DFT results

With HSE06, we obtain for rhombohedral RbTl(BF4)2 (No. 166) a calculated energy band gap of 7.08 eV. With HSE06, we obtain for trigonal Ba3YPt2O9 (No. 164) a calculated energy band gap of 0.00 eV. Calculations on AlCmO3 (R-3c) with HSE06 yield a calculated energy band gap of 6.07 eV. Calculations on tetragonal Li2SrPaF8 (No. 82) with r²SCAN yield a calculated energy band gap of 1.02 eV.